According to PBEsol, B1 SrTe has a density of 4.938 g/cm³, a mean distance to the nearest neighbour of 3.308 Å, a lattice constant a of 6.615 Å and a mean distance from the Te site to its 6 nearest neighbours of 3.308 Å. In experiments on it, the density is 4.83 g/cm³ (rock-salt) and a = 6.66 Å (cF8).